With isotropic Eliashberg theory in r2SCAN, we obtain for InZr4N3 (P63/mmc, hexagonal) a r2SCAN superconducting transition temperature from isotropic Eliashberg theory of 0.2 K.
With isotropic Eliashberg theory in r2SCAN, we obtain for Sc3SnN2 (P63/mmc, hexagonal) a r2SCAN superconducting transition temperature from isotropic Eliashberg theory of 0.0 K.
Calculations on RhPd3Bi8 (P2/m, monoclinic) with isotropic Eliashberg theory in r2SCAN yield a r2SCAN superconducting transition temperature from isotropic Eliashberg theory of 0.2 K.
With isotropic Eliashberg theory in r2SCAN, we obtain for Tm3N2S (P-3m1, trigonal) a r2SCAN superconducting transition temperature from isotropic Eliashberg theory of 0.0 K.
With isotropic Eliashberg theory in r2SCAN, we obtain for Pd2AgAl (P4/mmm, tetragonal) a r2SCAN superconducting transition temperature from isotropic Eliashberg theory of 0.0 K.
Calculations on ThSbTe (P4/nmm, tetragonal) with isotropic Eliashberg theory in r2SCAN yield a r2SCAN superconducting transition temperature from isotropic Eliashberg theory of 0.1 K.
With isotropic Eliashberg theory in r2SCAN, we obtain for Sc5O7 (C2/m, monoclinic) a r2SCAN superconducting transition temperature from isotropic Eliashberg theory of 0.0 K.
Calculations on YAuZn4 (P-6m2, hexagonal) with isotropic Eliashberg theory in r2SCAN yield a r2SCAN superconducting transition temperature from isotropic Eliashberg theory of 2.0 K.